First-principles data

perovskite sodium metaantimonate
functional: DFT (r2SCAN)
E<sub>f</sub>: -1.74 eV per atom

La<sub>2</sub>Be<sub>2</sub>GeO<sub>7</sub> (No. 113), spin-unpolarized
functional: r2SCAN+U
E<sub>f</sub>: -3.18 eV per atom

CeAu2Si2 (I4/mmm)
functional: DFT (PBE)
E<sub>f</sub>: -0.59 eV per atom

Li<sub>2</sub>ZnIn<sub>2</sub>S<sub>5</sub> (No. 2)
functional: r2SCAN+rVV10
E<sub>f</sub>: -1.01 eV per atom

tin(IV) oxide (SnO<sub>2</sub>) (No. 65)
functional: hybrid DFT (HSE06)
E<sub>f</sub>: -1.44 eV per atom
experimental value: SnO2 (tetragonal, P42/mnm): formation enthalpy -580.7 kJ/mol (298 K)

Heusler TmNi2Sn, no spin
functional: DFT (r2SCAN)
E<sub>f</sub>: -0.49 eV per atom

Hg<sub>2</sub>PtF<sub>6</sub> (No. 139)
functional: hybrid DFT (HSE06)
E<sub>f</sub>: -1.33 eV per atom

Cs2O (I422)
functional: DFT (PBE)
E<sub>f</sub>: -0.78 eV per atom
experimental value: Cs2O (R-3m): formation enthalpy -1.2 eV/atom (298 K)

Ti<sub>3</sub>RhPt<sub>2</sub>Ge<sub>3</sub> (No. 44)
functional: DFT (r2SCAN)
E<sub>f</sub>: -0.89 eV per atom

terbium metaborate (TbB<sub>3</sub>O<sub>6</sub>) (No. 4)
functional: DFT (PBE)
E<sub>f</sub>: -2.70 eV per atom

Rh<sub>4</sub>BeZnAl<sub>2</sub> (No. 139)
functional: DFT (r2SCAN)
E<sub>f</sub>: -0.86 eV per atom

L21 Fe<sub>2</sub>TiSn
functional: DFT (PBE)
E<sub>f</sub>: -0.26 eV per atom

Hf5Si3N (P63/mcm)
functional: DFT (r2SCAN)
E<sub>f</sub>: -1.10 eV per atom

Cs<sub>2</sub>MgI<sub>4</sub> (No. 139)
functional: r2SCAN+rVV10
E<sub>f</sub>: -1.54 eV per atom

Hg<sub>2</sub>Cl (No. 166)
functional: r2SCAN+D3
E<sub>f</sub>: -0.48 eV per atom

Sb2OS2 (C2)
functional: r2SCAN+rVV10
E<sub>f</sub>: -0.46 eV per atom

W<sub>2</sub>TeCl<sub>5</sub> (No. 12)
functional: r2SCAN+rVV10
E<sub>f</sub>: -0.83 eV per atom

Ni3V2S6 (C2/m)
functional: DFT (r2SCAN)
E<sub>f</sub>: -0.80 eV per atom

Au3In2Sn4 (I-4m2)
functional: DFT (r2SCAN)
E<sub>f</sub>: -0.14 eV per atom

NbAl2 (Cmcm)
functional: DFT (r2SCAN)
E<sub>f</sub>: -0.38 eV per atom

LaNi<sub>4</sub>Sb<sub>12</sub> (No. 204)
functional: DFT (r2SCAN)
E<sub>f</sub>: -0.24 eV per atom

Li4Ni3MnO8 (R-3m)
functional: DFT (r2SCAN)
E<sub>f</sub>: -1.75 eV per atom

rhenium oxide trichloride (ReOCl<sub>3</sub>) (No. 12)
functional: DFT (r2SCAN)
E<sub>f</sub>: -1.10 eV per atom

WReOsB (Cmc21)
functional: DFT (r2SCAN)
E<sub>f</sub>: -0.16 eV per atom